Calculated properties

Formula & Space group & Functional & E_f [eV/atom] \\
\hline
Cs3Bi7 & No. 19 & r2SCAN+rVV10 & -0.28 \\